{"formula": "In2CaTe4", "sg": "I422, #97", "case": "(001) in-plane biaxial strain of -3%", "xc": "revTPSS", "directional harmonic mean hole mass ⟨1/m_h*⟩⁻¹ [mₑ]": 0.423}
{"formula": "Ti3HfN2", "sg": "P4mm, #99", "xc": "r2SCAN+SOC", "electronic DOS in a window of about ±0.2 eV centered on the Fermi energy [states/eV per atom]": 0.460}